Simulation summary

Within HSE06, BiGeTe3 [P-31m] is found to have a calculated least direct gap of 0.42 eV.
Within HSE06, SrZnB$_2$O$_5$ [P-1, No. 2] is found to have a calculated least direct gap of 5.77 eV.